Calculated properties

K6Br2Cl3F (C2/m) by r²SCAN+rVV10 → electrons per atom (filled shells, F 2p) 5.8, band centre from the valence band top (filled shells, F 2p) -1.14 eV
Ba4Nb3O12 (P63mc) by DFT-r2SCAN → electrons per atom (filled shells, Ba 5p) 5.9, band centre from the Fermi level (filled shells, Ba 5p) -10.27 eV, electrons per atom (filled shells, Nb 4d) 2.6, band centre from the Fermi level (filled shells, Nb 4d) -3.11 eV, electrons per atom (filled shells, O 2p) 5.0, band centre from the Fermi level (filled shells, O 2p) -1.71 eV
ordered Ta0.5Nb0.5Ga (Pmc21) by DFT-r2SCAN → electrons per atom (filled shells, Ta 5d) 4.0, band centre from the Fermi level (filled shells, Ta 5d) -2.39 eV, electrons per atom (filled shells, Nb 4d) 4.3, band centre from the Fermi level (filled shells, Nb 4d) -2.34 eV, electrons per atom (filled shells, Ga 4s) 1.0, band centre from the Fermi level (filled shells, Ga 4s) -7.68 eV
SnP4O11 (Cmce) by DFT-r2SCAN → electrons per atom (filled shells, Sn 5s) 1.8, band centre from the valence band top (filled shells, Sn 5s) -2.49 eV, electrons per atom (filled shells, Sn 5p) 0.9, band centre from the valence band top (filled shells, Sn 5p) -4.49 eV, electrons per atom (filled shells, P 3p) 1.1, band centre from the valence band top (filled shells, P 3p) -6.75 eV